According to rev-vdW-DF2//r²SCAN+rVV10, the etch reaction CdF2(s) + 2 HI(g) → CdI2(g) + 2 HF(g) of bulk CdF₂ crystal (Fm-3m) (remark: only r2SCAN+rVV10 has a lab check's verdict) has an overall reaction energy per atom removed of 0.18 eV. According to HSE06-D3(BJ)//r²SCAN+rVV10, the etch reaction AlF3(s) + 2 Htfac(g) → AlF(tfac)2(g) + 2 HF(g) (tfac = trifluoroacetylacetonate) of bulk AlF₃ crystal (R-3c) (remark: only r2SCAN+rVV10 has a lab check's verdict) has an overall reaction energy per atom removed of 2.07 eV.